{"formula": "ordered Ba0.5Sr0.5Ag2", "sg": "Immm", "case": "at the lattice parameters of BaSrCu4", "xc": "PET-OMat-S (machine-learned potential)", "minimum optical phonon frequency ω_min at the Γ point (imaginary modes negative) [1/cm]": -28.85}
{"formula": "γ′-AlNi3", "case": "uniaxially strained by +2% along [001]", "xc": "EAM (force field)", "minimum optical phonon frequency ω_min at the Γ point (imaginary modes negative) [1/cm]": 209.8}
{"formula": "Li2PtO3", "sg": "C2/m", "case": "+1.5% uniaxial strain along [100]", "xc": "r2SCAN meta-GGA", "minimum optical phonon frequency ω_min at the Γ point (imaginary modes negative) [1/cm]": 128.3, "⟨ε_∞⟩": 5.061, "n_avg (long-wavelength limit, mean over directions)": 2.250}
{"formula": "B7P2As3Sb2", "sg": "R3m", "case": "+1.2% isotropic strain within the (11-20) plane", "xc": "PET-MAD-S 1.6 (machine-learned potential)", "minimum optical phonon frequency ω_min at the Γ point (imaginary modes negative) [1/cm]": 63.37}
{"formula": "Mg4KSb3", "sg": "P4/mmm", "xc": "DFT-LDA", "minimum optical phonon frequency ω_min at the Γ point (imaginary modes negative) [1/cm]": 53.85}
{"formula": "TiYPO", "sg": "P4/nmm", "xc": "SevenNet-l3i5 (machine-learned potential)", "minimum optical phonon frequency ω_min at the Γ point (imaginary modes negative) [1/cm]": 56.40}
{"formula": "ordered Al0.25In0.25Ga0.5As0.75Sb0.25", "sg": "Amm2", "case": "(001) plane strained biaxially by +4.5%, remaining dimensions unchanged", "xc": "r2SCAN meta-GGA", "minimum optical phonon frequency ω_min at the Γ point (imaginary modes negative) [1/cm]": 45.00}
{"formula": "ordered Ge0.5Si0.5C", "sg": "P-6m2", "case": "uniaxially strained by -1% along [11-20]", "xc": "rev-vdW-DF2", "minimum optical phonon frequency ω_min at the Γ point (imaginary modes negative) [1/cm]": 41.69}
{"formula": "alpha-GeTe", "sg": "R3m", "case": "+1% strain along [1-100], no Poisson relaxation", "xc": "MACE-MPA-0 (machine-learned potential)", "minimum optical phonon frequency ω_min at the Γ point (imaginary modes negative) [1/cm]": 106.9}
{"formula": "PdRb2F2I2", "sg": "Pmm2", "xc": "PET-MAD-S 1.6 (machine-learned potential)", "minimum optical phonon frequency ω_min at the Γ point (imaginary modes negative) [1/cm]": 31.93}
{"formula": "HgMg5S2Se2Te2", "sg": "P1", "xc": "PET-OMAD-S (machine-learned potential)", "minimum optical phonon frequency ω_min at the Γ point (imaginary modes negative) [1/cm]": 32.78}
{"formula": "ordered In0.25Al0.75Sb0.5As0.5", "sg": "P3m1", "xc": "DFT (PBEsol)", "minimum optical phonon frequency ω_min at the Γ point (imaginary modes negative) [1/cm]": 30.53, "lattice thermal conductivity at room temperature, averaged over x, y and z [W/(m K)]": 10.08, "κ_L (⊥ c, 300 K) [W/(m K)]": 12.66, "c-axis lattice thermal conductivity at room temperature [W/(m K)]": 4.931, "average lattice thermal conductivity of the isotopically pure crystal at room temperature [W/(m K)]": 10.12}
{"formula": "GaPtSc", "sg": "P-6m2", "xc": "PET-MAD-S 1.6 (machine-learned potential)", "minimum optical phonon frequency ω_min at the Γ point (imaginary modes negative) [1/cm]": 117.7}
{"formula": "TaSr2O4", "sg": "I4/mmm", "case": "at p = 2 GPa", "xc": "r2SCAN meta-GGA", "minimum optical phonon frequency ω_min at the Γ point (imaginary modes negative) [1/cm]": 100.9}
{"formula": "SnNi6Ta", "sg": "P4/mmm", "xc": "HSE06 hybrid DFT", "minimum optical phonon frequency ω_min at the Γ point (imaginary modes negative) [1/cm]": 114.4}
{"formula": "Al5N4As", "sg": "I-4m2", "xc": "r2SCAN meta-GGA", "minimum optical phonon frequency ω_min at the Γ point (imaginary modes negative) [1/cm]": 109.7}
{"formula": "AlLuY2O", "sg": "P4/mmm", "case": "at p = 5 GPa", "xc": "r2SCAN meta-GGA", "minimum optical phonon frequency ω_min at the Γ point (imaginary modes negative) [1/cm]": 124.5}
{"formula": "GaIn2P3", "sg": "P3m1", "xc": "r2SCAN meta-GGA", "minimum optical phonon frequency ω_min at the Γ point (imaginary modes negative) [1/cm]": 51.62, "lattice thermal conductivity at room temperature, averaged over x, y and z [W/(m K)]": 36.59, "κ_L (⊥ c, 300 K) [W/(m K)]": 36.90, "c-axis lattice thermal conductivity at room temperature [W/(m K)]": 35.97, "average lattice thermal conductivity of the isotopically pure crystal at room temperature [W/(m K)]": 37.22}
{"formula": "Ta4N3", "sg": "I4/mmm", "case": "uniaxially strained by +0.8% along [001]", "xc": "HSE06 hybrid DFT", "minimum optical phonon frequency ω_min at the Γ point (imaginary modes negative) [1/cm]": 78.53}
{"formula": "Nb2Ta2Zr", "sg": "C2/m", "xc": "DFT (PBEsol)", "minimum optical phonon frequency ω_min at the Γ point (imaginary modes negative) [1/cm]": 69.32}
{"formula": "W3Te4", "sg": "P63/m", "case": "-1.5% uniaxial strain along [1-100]", "xc": "DFT (PBEsol)", "minimum optical phonon frequency ω_min at the Γ point (imaginary modes negative) [1/cm]": 53.03}
{"formula": "Na2ZnCl4", "sg": "Cmmm", "xc": "DFT (PBEsol)", "minimum optical phonon frequency ω_min at the Γ point (imaginary modes negative) [1/cm]": 74.65, "⟨ε_∞⟩": 2.746, "n_avg (long-wavelength limit, mean over directions)": 1.657}
{"formula": "CsNa2Bi", "sg": "Pmmn", "case": "-0.5% uniaxial strain along [010]", "xc": "HSE06 hybrid DFT", "minimum optical phonon frequency ω_min at the Γ point (imaginary modes negative) [1/cm]": 36.86}
{"formula": "1T-TaSe2", "sg": "P-3m1", "case": "+1.6% uniaxial strain along [11-20], other dimensions held", "xc": "r2SCAN+D3(BJ)", "minimum optical phonon frequency ω_min at the Γ point (imaginary modes negative) [1/cm]": 150.7}
{"formula": "MgI2", "sg": "R-3m", "xc": "optPBE-vdW", "minimum optical phonon frequency ω_min at the Γ point (imaginary modes negative) [1/cm]": 60.51}
{"formula": "GaAgGeSe4", "sg": "I-4", "xc": "r2SCAN meta-GGA", "minimum optical phonon frequency ω_min at the Γ point (imaginary modes negative) [1/cm]": 48.52, "⟨ε_∞⟩": 7.550, "lattice thermal conductivity at room temperature, averaged over x, y and z [W/(m K)]": 2.356, "κ_L (⊥ c, 300 K) [W/(m K)]": 2.241, "c-axis lattice thermal conductivity at room temperature [W/(m K)]": 2.585, "average lattice thermal conductivity of the isotopically pure crystal at room temperature [W/(m K)]": 2.372}
{"formula": "Ru6WNbSi4", "sg": "I4/mmm", "case": "uniaxially strained by -0.5% along [001]", "xc": "DFT (PBEsol)", "minimum optical phonon frequency ω_min at the Γ point (imaginary modes negative) [1/cm]": 68.83}
{"formula": "Pd2Pt", "sg": "P-3m1", "xc": "EAM (force field)", "minimum optical phonon frequency ω_min at the Γ point (imaginary modes negative) [1/cm]": 71.58}
{"formula": "ordered Mg0.25Zn0.75S0.5Se0.5", "sg": "Fmm2", "xc": "DFT (PBEsol)", "minimum optical phonon frequency ω_min at the Γ point (imaginary modes negative) [1/cm]": 77.11, "lattice thermal conductivity at room temperature, averaged over x, y and z [W/(m K)]": 11.38, "average lattice thermal conductivity of the isotopically pure crystal at room temperature [W/(m K)]": 11.84}
{"formula": "MoTiS4", "sg": "R3m", "case": "-2.4% strain along [1-100], no Poisson relaxation", "xc": "rVV10", "minimum optical phonon frequency ω_min at the Γ point (imaginary modes negative) [1/cm]": 32.06}
{"formula": "Mg2GeSiAs4", "sg": "I-4", "xc": "CAM-B3LYP", "minimum optical phonon frequency ω_min at the Γ point (imaginary modes negative) [1/cm]": 95.64}
{"formula": "ordered In0.75Ga0.25Sb", "sg": "I-42m", "xc": "HSE06 hybrid DFT", "minimum optical phonon frequency ω_min at the Γ point (imaginary modes negative) [1/cm]": 46.15}